At the N12 level, orthorhombic La₂Pt₄CuSi₃ (C222, No. 21) shows a D(E) averaged from about 0.4 eV below to about 0.4 eV above EF of 0.569 states/eV per atom.

According to HSE06, hexagonal ScOsGe (P-62m, No. 189) has a D(E) averaged from about 0.4 eV below to about 0.4 eV above EF of 0.146 states/eV per atom.

At the r2SCAN level, Bi_Sc (4-fold site) in orthorhombic Sc₅Co₂Te (Fmmm, No. 69) (1 of 20 replaced) shows a D(E) averaged from about 0.4 eV below to about 0.4 eV above EF of 0.898 states/eV per atom.

At the r2SCAN level, trigonal Ga₃BAs₄ (P3m1, No. 156) shows a D(E) averaged from about 0.4 eV below to about 0.4 eV above EF of 0.023 states/eV per atom.